DFT-r2SCAN run on Co2Rh (Fd-3m), (110) surface finished: work function = 4.44 eV
DFT-r2SCAN run on Ru2NbLi (2 1 0) surface (Fm-3m) finished: work function = 3.89 eV
DFT-r2SCAN run on Zr5Ga2Sb2 (Cmce), (100) surface finished: work function = 4.50 eV
DFT-r2SCAN run on V3Mg2O8 (10-10) surface (P63mc) finished: work function = 4.91 eV
DFT-r2SCAN run on Ca2CrH6 (Fm-3m), (331) surface finished: work function = 2.22 eV
DFT-r2SCAN run on Rh5CoFe6 (1 0 0) surface (Immm) finished: work function = 4.79 eV
DFT-r2SCAN run on CrHfP (1 1 2) surface (Pnma) finished: work function = 4.00 eV
DFT-r2SCAN run on NdCo2In (Pmma), (001) surface finished: work function = 3.63 eV
DFT-r2SCAN run on CrMo3 (1 1 2) surface (P4/nmm) finished: work function = 4.01 eV
DFT-r2SCAN run on AlHfMn2 (1 1 0) surface (Fm-3m) finished: work function = 4.11 eV
DFT-r2SCAN run on V2NbS (1 3 0) surface (Cmcm) finished: work function = 4.16 eV
DFT-r2SCAN run on Fe2NbC2 (1 0 1) surface (P-3m1) finished: work function = 4.09 eV
DFT-r2SCAN run on SnV3 (2 1 0) surface (Pm-3n) finished: work function = 4.26 eV
r2SCAN+rVV10 run on L21 FeCo2Si (1 1 0) surface finished: work function = 4.96 eV
DFT-r2SCAN run on AlMn3Hf2 (10-17) surface (R-3m) finished: work function = 3.91 eV
DFT-r2SCAN run on MoTiN2 (10-12) surface (P63/mmc) finished: work function = 4.18 eV